Calculated properties

Al₆B₁₉O₃₀N₅ (No. 160) by r²SCAN → mean atomic volume 8 A^3/atom